First-principles data

* hydroxylated m-HfO$_2$($\bar{1}$11) with terminal and bridging OH coverages of 2.3 and 2.3 nm⁻², N atom (bonded to 3 F, and to Hf of the surface) of intact adsorbed NF3, θ = 0.76 nm⁻²: r²SCAN on r²SCAN+rVV10 geometries (remark: at best metastable, as a reacted form is lower; less sure, as electrons probably drifted into a level that the hole pulls down) q$_{Bader}$(N) with the core hole (hole charge included) 0.50 e, adsorbate Bader electron gain in the core-hole state (overstates charge transfer) 0.45
* β-trisilicon tetranitride, Mg$_\text{Si}$–H$_\text{i}$, in the q = -1 charge state: r²SCAN net atomic charge from Bader analysis for one N atom 1.2 Å from the center of the defect -2.08 e, net atomic charge from Bader analysis for one N atom 2.0 Å from the center of the defect -2.29 e, net atomic charge from Bader analysis for one N atom 2.3 Å from the center of the defect -2.29 e, Si Bader charge (mean of 3 atoms, 2.5 Å from defect centre) 3.08 e, net atomic charge from Bader analysis for one N atom 2.5 Å from the center of the defect -2.29 e, net atomic charge from Bader analysis for one N atom 2.8 Å from the center of the defect -2.29 e